DFT results

formula; space group; system; method; remark; net spin on the atom (in its Voronoi cell) [electrons]
α-quartz SiO2; P3221; C on Si's site next to a vacancy of Si, charge -3, spin 1/2, about C1 symmetry, nucleus: Si with 4 O at 1.60 to 1.62 Å, part of the defect, 4.0 Å from the atom with the most spin; PBEsol on HSE06 geometries; HSE06, which gave the structure, may spread the hole too far; 0.000
beta-Si3N4; -; tantalum interstitial defect (Ta_i), charge +2, spin 3/2, about S6 symmetry, nucleus: Si with 4 N at 1.72 to 1.79 Å, 3.47 Å from the atom with the most spin, mean of 6 alike; DD-PBE0 on HSE06 geometries; -; 0.008